We ran PBEsol on C substituting for N in delta′-NbN in P63/mmc (1 in 18) and found that its substitution energy is 1.38 eV.
When the Br_S defect (site 1 of 2) in ordered GaSe0.5S0.5 in P3m1, #156 (1/8 substitution) is calculated with LDA (remark: doubtful: it includes the strain energy of another functional's geometry), the substitution energy is 1.01 eV.
When Ga substituting for Ir in Sr3CdIrO6 in R-3c (1 in 4) is calculated with r2SCAN (remark: doubtful: it includes the strain energy of another functional's geometry), the substitution energy is -2.81 eV.
We ran PBEsol on the Te_As defect in a sheet of As (biaxially strained in plane by +2%, doped at 1 in 32) (remark: doubtful: it includes the strain energy of another functional's geometry) and found that its substitution energy is 0.78 eV.
We ran PW91 on the Sn_In defect in LaCu2InO4 in P-1, #2 (1/4 substitution) (remark: doubtful: it includes the strain energy of another functional's geometry) and found that its substitution energy is 0.88 eV.
When In substituting for Ba (site 2 of 2) in Ba3Zr2HfO9 in P-3m1 (1 in 6) is calculated with MACE-MPA-0 (machine-learned potential), the substitution energy is 4.90 eV.
We ran PBEsol on the Sr_Y defect (10-fold site) in Y4As2S3 in P-6m2, #187 (1/12 substitution) and found that its substitution energy is 1.04 eV.
We ran r2SCAN on the Ta_Pa defect in Pa in Fm-3m, #225 (1/27 substitution) and found that its substitution energy is 1.00 eV.
We ran PBEsol on the S_As defect (site 1 of 2) in ordered InP0.25As0.75 in Pmm2, #25 (1/12 substitution) and found that its substitution energy is -0.02 eV.
When the Sb_Ni defect (site 1 of 2) in Ni2ZrTiO6 in R3, #146 (1/8 substitution) is calculated with PBE, the substitution energy is 0.59 eV.
When P substituting for Se in InGa3SeS3 in P3m1 (1 in 4) is calculated with LDA (remark: doubtful: it includes the strain energy of another functional's geometry), the substitution energy is 1.50 eV.
We ran LDA on the N_O defect (next to 4 Y) in LaYO3 in P-3m1, #164 (1/18 substitution) and found that its substitution energy is 5.93 eV.
We ran PET-OMat-S (machine-learned potential) on the P_C defect in Hf2TiCN2 in P3m1, #156 (1/4 substitution) and found that its substitution energy is 1.28 eV.
When the Ge_Si defect in Zr2Si in I4/mcm, #140 (1/8 substitution) is calculated with PET-OMat-S (machine-learned potential), the substitution energy is 0.18 eV.
We ran MACE-MPA-0 (machine-learned potential) on the Cd_In defect (next to 3 As and 1 Sb) in In2Ga2As3Sb in Pm, #6 (1/8 substitution) and found that its substitution energy is 0.18 eV.
We ran PBE on the O_S defect in ordered PbTe0.5S0.5 in R-3m, #166 (1/7 substitution) (remark: doubtful: it includes the strain energy of another functional's geometry) and found that its substitution energy is -0.26 eV.
When Ti substituting for Al in ScAlCl6 in R-3 (1 in 4) is calculated with PW91 (remark: doubtful: it includes the strain energy of another functional's geometry), the substitution energy is -0.55 eV.
We ran PBE on the O_P defect in ordered In0.5Ga0.5P in R-3m, #166 (1/14 substitution) and found that its substitution energy is -2.53 eV.
When the P_Se defect in Sn4S5Se2Te in Cm, #8 (1/4 substitution) is calculated with r2SCAN+rVV10 (remark: doubtful: it includes the strain energy of another functional's geometry), the substitution energy is 1.80 eV.
When the Ge_Ga defect (site 2 of 2) in ordered Ga0.75Al0.25As in Pmm2, #25 (1/12 substitution) is calculated with PBE (remark: doubtful: it includes the strain energy of another functional's geometry), the substitution energy is 1.36 eV.
We ran PET-MAD-S 1.6 (machine-learned potential) on the As_Si defect (site 8 of 10) in ordered Sn0.25Ge0.125Si0.625 in Cm, #8 (1/30 substitution) and found that its substitution energy is 0.19 eV.
We ran SevenNet-l3i5 (machine-learned potential) on As substituting for S (next to 3 Ta) in TaMoS2Se2 in P3m1 (1 in 8) (remark: doubtful: it includes the strain energy of another functional's geometry) and found that its substitution energy is 1.42 eV.
When the As_C defect (next to 1 Si) in ZrSiC2 in R3m, #160 (ε_biaxial = +3.6%, strain plane (0001) in the ordered-cell basis, doping level 1/14) is calculated with LDA (remark: doubtful: it includes the strain energy of another functional's geometry), the substitution energy is 1.36 eV.
We ran PET-OMat-S (machine-learned potential) on the Se_P defect in Zr2Ge2PCl in P4mm, #99 (1/4 substitution) and found that its substitution energy is -0.68 eV.
When the As_S defect in MgCdSSe in R3m, #160 (1/7 substitution) is calculated with PBEsol, the substitution energy is 2.61 eV.
We ran PET-OMat-S (machine-learned potential) on the B_C defect in Ge3C in P-4m2, #115 (1/8 substitution) and found that its substitution energy is -1.28 eV.
We ran PET-OMAD-S (machine-learned potential) on the C_S defect (4-fold site) in KCu4S3 in P4/mmm, #123 (1/12 substitution) and found that its substitution energy is 4.07 eV.
When the Ti_Hf defect in HfIr3 in Pm-3m, #221 (1/8 substitution) is calculated with PET-OMat-S (machine-learned potential), the substitution energy is 0.43 eV.
When the Mg_Al defect in CuPt-ordered Ga0.5Al0.5As (1/7 substitution) is calculated with PW91 (remark: doubtful: it includes the strain energy of another functional's geometry), the substitution energy is 0.86 eV.
When the Ta_Zr defect in BaSrZr2O6 in I-42m, #121 (1/8 substitution) is calculated with MACE-MPA-0+D3(BJ) (machine-learned potential), the substitution energy is 1.07 eV.
We ran SevenNet-l3i5 (machine-learned potential) on Se substituting for Te (next to 3 Sb) in InSbSTe2 in R3m (1 in 14) (remark: doubtful: it includes the strain energy of another functional's geometry) and found that its substitution energy is -0.22 eV.
We ran PBE on the Zr_Nb defect in ordered Ta0.5Nb0.5Al3 in Cmmm, #65 (-0.75% (010) epitaxial strain ({001} in tetragonal indexing), dopant fraction 1/4) (remark: doubtful: it includes the strain energy of another functional's geometry) and found that its substitution energy is -0.03 eV.